Simulation summary

NiSn (space group P6₃/mmc, no. 194) by DFT (r2SCAN) → density 8.67 g/cm³, energy above competing phases -3 meV/atom, cohesive energy 4.17 eV/atom, states at Fermi level 0.48 per eV per atom
Li3NbS4 (space group I-42m) by r2SCAN+rVV10 → density 2.35 g/cm³, energy above competing phases 44 meV/atom, cohesive energy 4.31 eV/atom; vs experiment: Li3NbS4 (rock salt): density 2.92 g/cm³ (powder, mechanochemically prepared, may contain amorphous phase, gas pycnometry)
La₄C₃ (space group I4̄3d, no. 220) by r2SCAN+rVV10 → density 6.55 g/cm³, energy above competing phases 145 meV/atom, cohesive energy 5.83 eV/atom
Na₂ZnGeTe₄ (space group I4̄, no. 82) by DFT (r2SCAN) → density 4.29 g/cm³, energy above competing phases 40 meV/atom, cohesive energy 2.67 eV/atom